Computed values

- Ga dangling bond (backed by two Sb and one O) with added H near the interface of Al2O3 on Ga-terminated GaSb(001), d = 0.0 Å into GaSb, measured from interface 1 (Al2O3 on the upper, cation-terminated (001) face of GaSb): r2SCAN (remark: one site in one model; a lower structure may be missing; not checked against measurements) binding energy (positive if bound) relative to interstitial H 7.5 Å into the GaSb (Fermi level at the VBM of GaSb) 1.72 eV, binding energy (positive if bound) relative to interstitial H 7.5 Å into the GaSb (Fermi level at mid-gap of GaSb) 1.88 eV, binding energy (positive if bound) relative to interstitial H 7.5 Å into the GaSb (Fermi level at the CBM of GaSb) 1.72 eV